Q: What does r2SCAN give for He at an interstitial site (Heᵢ) in Sc₈CN₃ (space group No. 166)?
A: The binding energy for single-He insertion is -1.80 eV, the partial atomic volume of a single added He atom is 4.7 Å^3 and the change in the cell's net magnetic moment due to a single helium interstitial is 0.00 μB.